crystal & system & theory & remark & result \\
\hline
Cl on O's site in amorphous InGaZnO4 (cooled at 270 K/ps) & at an O site originally bonded to Ga at 1.83 Å, Zn at 2.02 Å, In at 2.14 Å, In at 2.21 Å, Fermi level at the conduction band minimum, against ½Cl2 and ½O2 & HISS & a learned potential made the glass; not checked against measurements; one site in one model & formation energy (charge +1) 3.63 eV \\
β-silicon nitride & interstitial Au atom (Au$_{i}$), charge -2, spin 1/2, about Cs symmetry, nucleus: Si with 4 N at 1.78 to 1.89 Å and 1 Si at 2.47 Å, with the most spin, mean of 2 alike & HSE06 hybrid DFT & this charge is never the stable one; the isotropic part lacks core polarization & isotropic ²⁹Si hyperfine coupling a -208 MHz; axial ²⁹Si hyperfine coupling b (A∥ = a + 2b) -23.6 MHz \\
amorphous oxide of Ga and Zn in the atomic ratio 2:1 & O atom (bonded to 2 Ga and 2 Zn; 3.89 Å from the defect) at an O vacancy (charge +2; the missing O was bonded to 2 Ga and 2 Zn; nearest metals Ga at 1.8 Å, Zn at 2.3 Å, Zn at 2.6 Å, Ga at 2.6 Å and Zn at 3.0 Å) & r2SCAN meta-GGA & such values missed their lab check; a learned potential made the glass; includes a lasting rearrangement of the glass; the sign means little, as η is near 1 & quadrupole coupling C_Q of ¹⁷O -2.45 MHz; field-gradient asymmetry η 0.98 \\
single Ti atom adsorbed on free-standing puckered GeS monolayer & - & dielectric-dependent range-separated hybrid r2SCAN & the same atoms are lower as another defect; such values missed their lab check & transition level above valence band (0/-1) 3.00 eV; transition level below conduction band (0/-1) 0.46 eV; transition level relative to the vacuum level (0/-1) -3.15 eV \\
gas-phase reaction Ru(EtCp)2 → Ru(EtCp) + EtCp & - & RPBE//PBE0-D3(BJ) & not checked against measurements & reaction enthalpy at 298 K 484.4 kJ/mol \\
monoclinic hafnia & Pb atom occupying a Hf lattice site (Pb$_{Hf}$), M$_{tot}$ = 1 μ_B at q = +1, M$_{tot}$ = 0 μ_B at q = 0 & HISS & such values missed their lab check & effective phonon energy (charge +1, along the +1/0 configuration coordinate) 27 meV; relaxation energy (charge 0, from the geometry of charge +1) 1.43 eV; Huang Rhys factor (charge 0, from the geometry of charge +1) 43; effective phonon energy (charge 0, along the +1/0 configuration coordinate) 29 meV; emission width at 0 K (electron capture at charge +1) 0.55 eV \\
H–Si(111) (one H on each surface Si) & ordered monolayer of the alkene C14H12 (Si-H* + R-CH=CH2 → Si-CH2CH2R*, R = biphenyl-4-yl), grafting density 5.21 molecules/nm², 2 per simulation cell & optB88-vdW on rev-vdW-DF2 geometries & this kind of calculation missed its lab check; such changes were mostly too negative & change in work function on coating (the step in the vacuum level, with no band bending) -0.70 eV \\
wurtzite-phase Ga$_{0.75}$Sc$_{0.25}$N in which 2.08% vacancies on the cation sublattice are compensated by 2.08% vacancies on the nitrogen sublattice & cell and ions relaxed to zero stress, single Ga$_{35}$Sc$_{12}$N$_{47}$ SQS cell & DFT-LDA & not checked against measurements & electromechanical coupling kt² 6.7 % \\
methylated a-SiO$_2$ slab modeling SiOCH, bearing 2.8 Si-CH$_3$ groups and 1.4 OH groups per nm² & reaction O-H* + Ru(EtCp)(dmpd) → O-Ru(EtCp)* + Hdmpd (Ru(EtCp)(dmpd) = (2,4-dimethylpentadienyl)(ethylcyclopentadienyl)ruthenium) at a full inhibitor layer of acetic acid (bound by AcOH + OH* → C2H3O2* + H2O; 0.7 per nm²), at a gas pressure of 10 Pa, in a 1.45 nm² simulation cell & transition-state theory on optB88-vdW//r2SCAN+rVV10 & not checked against measurements; one patch of a glass that a learned potential made; the slab may have a lower form; the top may be a constrained point on the way into the layer; with estimated vibrations & log10 of the net rate per site in s⁻¹, ignoring competing reactions (150 °C) -11.9; log10 of the net rate per site in s⁻¹, ignoring competing reactions (250 °C) -8.7; log10 of the net rate per site in s⁻¹, ignoring competing reactions (350 °C) -6.7 \\
amorphous In-Ga oxide (In:Ga = 3:1) & In atom (bonded to 5 O; 3.08 Å from the defect) at interstitial H (charge -1; as H on metal; nearest metals In at 1.8 Å, In at 2.2 Å, In at 2.5 Å, In at 3.0 Å and In at 3.1 Å) & r2SCAN meta-GGA & not checked against measurements; a learned potential made the glass; usually not the lowest form at this charge; without the cell's charged background, about 0.2 eV higher per unit of positive charge; with the core hole its sign may differ & initial-state In 1s binding-energy shift (relative to its element's mean in the defect-free film) 0.09 eV; initial-state In 1s binding-energy shift (relative to the same atom without the defect) 0.06 eV \\
clean copper (111) surface & reaction [C4H9O3P]H* + Hf(NMe2)4 → [C4H9O3P]Hf(NMe2)3* + HNMe2 (Hf(NMe2)4 = tetrakis(dimethylamido)hafnium) at a full inhibitor layer of butylphosphonic acid (bound by BuPO3H2 → PC4H10O3* + ½ H2; 5.4 per nm²), slab cell with a surface area of 1.48 nm² & rev-vdW-DF2//r2SCAN+rVV10 & not checked against measurements; from a constrained structure, not a true saddle & transition-state energy (relative to the separated reactants) 2.36 eV; activation barrier (from the adsorbed state) 2.85 eV \\
second transition state in the aqueous cleavage of the Si-H bond of Si(SiH3)F2-H (a cluster model of silicon) by HF & 3 further explicit waters, etchant at 1 mol/L, associative path; at this point: Si-H breaks and H transfer & B3LYP-D4/C-PCM & - & Si-H distance (bond to the leaving group) 1.781 Å; magnitude of the imaginary frequency 648 cm-1 \\
the reaction SiH3N(CH3)2* → N(CH3)2* + SiH3* on Mo(321) & - & harmonic transition-state theory on r2SCAN+rVV10//rev-vdW-DF2 & the same calculation in rev-vdW-DF2 missed its lab check on barriers; it probably has a faster way to split & log10 of the forward rate constant in s⁻¹ (200 °C) 11.1; log10 of the forward rate constant in s⁻¹ (300 °C) 11.5; log10 of the forward rate constant in s⁻¹ (400 °C) 11.7; log10 of the backward rate constant in s⁻¹ (300 °C, per site at unit coverages) 0.3; log10 of the reaction probability per collision from the gas (300 °C) 0.0 \\
the reaction O2* → 2 O* on Si-terminated tetragonal MoSi2(112) precovered with 7.3 O per nm² & 1.24 nm² cell & harmonic transition-state theory on rev-vdW-DF2 & this method missed its lab check on clean surfaces' barriers; the layer has a lower arrangement that the search missed; the surface itself rearranges; counts from the reactant's rearranged layer; the top may be too high, as its layer is in a higher form than the reactant's; may include a further rebuilding of the surface; any barrier to entering the layer is left out & log10 of the reaction probability per collision from the gas (300 °C, if the layer doesn't block it) 0.0 \\
clean C54-TiSi$_2$(001) surface & tetrakis(dimethylamido)hafnium adsorbed on a full inhibitor layer of butylphosphonic acid (bound by BuPO3H2 → PC4H10O3* + H*; 3.8 per nm²), less one molecule per cell,, slab cell with a surface area of 1.57 nm² & optB88-vdW//r2SCAN+rVV10 & not checked against measurements; the slab has a lower form & molecular adsorption energy (negative if bound) -1.26 eV \\
CpH adsorbed on Si-terminated TaSi2(10-12) & - & rev-vdW-DF2 & - & shortest bond from adsorbate C to surface Ta 2.54 Å; shortest bond from adsorbate C to surface Si 1.92 Å; longest C-C bond length within the adsorbate 1.56 Å \\
fluorite-type nickel disilicide & no grain boundaries, completely diffuse surface scattering, orientation average & r2SCAN + a Boltzmann size-effect model & not checked against measurements; its bulk resistivity comes from a calculation that missed its lab check & square-wire resistivity at 295 K (5 nm wide) 40.2 μΩ cm; square-wire resistivity at 295 K (10 nm wide) 25.9 μΩ cm; square-wire resistivity at 295 K (20 nm wide) 18.5 μΩ cm; square-wire resistivity at 295 K (50 nm wide) 14.1 μΩ cm \\
the gas-phase abstraction Ir(EtCp)(cod) + OH → Ir(cyclo[C(CH2CH2)CHCHCHCH])(cod) + H2O & cod: 1,5-cyclooctadiene & ωB97M-V//ωB97X-D3(BJ) & this method missed its lab check on activation energies & activation enthalpy at 298 K (from separated reactants, doublet path) -16.1 kJ/mol \\
the gas-phase dissociation Htriaz → (CH3)2CHNHNNC(CH3)2 + H & parent molecule: 1,3-diisopropyltriazene & r2SCAN-D4//ωB97X-D3(BJ) & not checked against measurements & bond dissociation energy at 0 K 3.02 eV \\
As-vacancy defect near the Al$_2$O$_3$–In$_{0.5}$Ga$_{0.5}$As(001) (cation-terminated) interface & at a depth of 4.8 Å in In$_{0.5}$Ga$_{0.5}$As from interface 2 with Al$_2$O$_3$, bottom In$_{0.5}$Ga$_{0.5}$As(001) face with cation termination, site with bonds to 2 Ga and 2 In & HSE06 hybrid DFT & one site in one model; one charge is only metastable; this method missed its lab check; includes rebonding & mass-weighted displacement ΔQ between the charge states (+1/-1) 15.9 amu^½ Å \\
amorphous indium gallium zinc oxide with an atomic ratio of In:Ga:Zn = 1:1:2 & O atom (bonded to 1 In, 1 Ga and 2 Zn; 3.81 Å from the defect) at an O vacancy (charge +2; the missing O was bonded to 2 In and 2 Zn; nearest metals In at 2.0 Å, Zn at 2.4 Å, In at 2.5 Å, Zn at 3.2 Å and Zn at 3.3 Å) & HSE06 on r2SCAN geometries & such values missed their lab check; a learned potential made the glass; includes a lasting rearrangement of the glass & quadrupole coupling C_Q of ¹⁷O 2.75 MHz \\
amorphous oxide of Ga and Zn in the atomic ratio 1:1 & O atom (bonded to 1 Ga and 3 Zn; 3.93 Å from the defect) at interstitial H (charge -1; as a hydroxyl; nearest metals Ga at 2.2 Å, Ga at 2.4 Å, Zn at 2.4 Å, Zn at 2.6 Å and Zn at 2.7 Å) & r2SCAN meta-GGA & not checked against measurements; a learned potential made the glass; metals trap two of the electrons, and in HSE06 such forms are almost never as stable as charge +1; includes a lasting rearrangement of the glass; without the cell's charged background, about 0.2 eV higher per unit of positive charge; with the core hole its sign may differ & initial-state O 1s binding-energy shift (relative to its element's mean in the defect-free film) 0.15 eV; initial-state O 1s binding-energy shift (relative to the same atom without the defect) -0.12 eV \\
Al(CH3CH(CH2)CH3)(CH3CH(CH3)O) adsorbed on Al-terminated γ-TiAl(110) & - & rev-vdW-DF2 & - & shortest bond from adsorbate Al to surface Ti 2.69 Å; shortest bond from adsorbate Al to surface Al 2.79 Å; shortest bond from adsorbate O to surface Al 1.89 Å; Al-C bond length within the adsorbate 2.00 Å; longest C-C bond length within the adsorbate 1.54 Å; Al-O bond length within the adsorbate 1.88 Å \\
zincite (zinc(II) oxide) & C atom occupying a Zn lattice site (C$_{Zn}$), off-site C, q = +2, direction-averaged, carrier scattering not included & r2SCAN + T-matrix and Boltzmann transport & this method missed its lab check on dopants that give free carriers; the defect's scattering is probably a little low; rough, as an atom is too loosely held to be harmonic & threshold defect concentration (lowering the lattice thermal conductivity at 300 K by 10%) 2e+18 cm⁻³; threshold defect concentration (lowering the lattice thermal conductivity at 300 K by 50%) 3.7e+19 cm⁻³ \\